Task: estimate the DFT (PBEsol) result for the cadmium mercury sulfide Cd3HgS4 (space group #38).
Answer: orientationally averaged effective hole mass (harmonic average) 0.177 m₀, isotropic shear modulus μ (Hill approximation) 17.00 GPa, VRH-averaged elastic modulus E 46.69 GPa, Poisson's ratio (Hill) 0.373, longitudinal acoustic velocity (polycrystalline average) 3.897 km/s and polycrystalline shear wave velocity 1.753 km/s

Task: estimate the r2SCAN meta-GGA result for the manganese hafnium zirconium sulfide Mn2Hf2ZrS8 (space group #5).
Answer: orientationally averaged effective hole mass (harmonic average) 0.554 m₀, largest atomic spin magnetic moment 4.383 μ_B and energy of mixing ΔE_mix (reference states: Mn2Zr3S8 and Mn2Hf3S8, both in space group C2/m) -1.027 meV per atom

Q: What does MN15-L give for SrCaScAgTe4 (space group #10)?
A: The orientationally averaged effective hole mass (harmonic average) is 0.450 m₀.

Task: estimate the r2SCAN meta-GGA result for the sodium cadmium titanium oxide Na2CdTiO4 (space group #82).
Answer: orientationally averaged effective hole mass (harmonic average) 2.893 m₀